With DFT-r2SCAN, we obtain for Ba2Pt4CuGa3 (P-4m2, tetragonal) a 5p orbital population per Ba atom (occupied states) of 5.9, a band center ε_5p − EF of occupied Ba states of -13.22 eV, a 5d orbital population per Pt atom (occupied states) of 9.1, a band center ε_5d − EF of occupied Pt states of -3.26 eV, a 3d orbital population per Cu atom (occupied states) of 9.8 and a band center ε_3d − EF of occupied Cu states of -2.38 eV.